## RbScSe<sub>2</sub> (space group #194)
r2SCAN+rVV10 results
absolute value of eQV_zz/h at the scandium nucleus: 1.52 MHz
Sc NQR frequency ν<sub>NQR</sub> (highest line): 0.325 MHz
selenium electric field gradient (V<sub>zz</sub>): -1.10 ×10²¹ V/m²
Se quadrupolar asymmetry parameter η<sub>Q</sub>: 0.00

## Sr2AgHg (space group Amm2)
r²SCAN results
ε<sub>1</sub> at 633 nm: -9.2
imaginary part of the dielectric function at 633 nm: 7.3

## Na2Te4O9 (space group P-1)
HSE06 results
theoretical E<sub>g</sub>: 4.2 eV

## Ta<sub>2</sub>W<sub>3</sub>Mo (space group #65)
r²SCAN results
L* value: 78
color coordinate a*: 3
b*: 1
chroma C*: 3